DFT results

r2SCAN predicts that Li2BaCd2Ge2 (R-3m) has an E_f of -0.47 eV per atom.